DFT results

| compound | symmetry | case | method | remark | formation energy E_f [eV] |
|---|---|---|---|---|---|
| Sr₂Au₂PAs | P6̄m2 | neutral gold monovacancy (next to 3 P), pure-element reservoirs, 24-atom supercell | SCAN+rVV10 | - | 1.12 |
| TiPt3Te8 | P-3m1 | neutral Te vacancy (site 1 of 4), 36-atom cell, from the pure elements | optB88-vdW | doubtful: it includes the strain energy of another functional's geometry | 1.74 |
| B2 YIn | Pm-3m | neutral In vacancy, 32-atom cell, Y-rich | r2SCAN meta-GGA | - | 0.10 |
| BeHg₃S₄ | Cm | neutral mercury monovacancy (site 2 of 3), pure-element reservoirs, 32-atom supercell | r2SCAN meta-GGA | - | 2.34 |
| CoPt9Sn2 | P4/mmm | neutral Pt-on-Sn antisite, 24-atom cell, from the pure elements | r2SCAN meta-GGA | not the ground state | 1.78 |
| La3InO3 | C2/m | neutral O vacancy (site 2 of 3), 28-atom cell, from the pure elements | HSE06 hybrid DFT | doubtful: it includes the strain energy of another functional's geometry | 6.08 |
| Sc₂InAl₂N₅ | Imm2 | neutral scandium on the aluminum site (site 1 of 2), pure-element reservoirs, 50-atom supercell | HSE06 hybrid DFT | - | -1.54 |
| Ru₂Ni₅Ge₂Si₂ | P3m1 | neutral ruthenium on the silicon site (11-fold site), pure-element reservoirs, 33-atom supercell | GGA-PBEsol | - | 2.74 |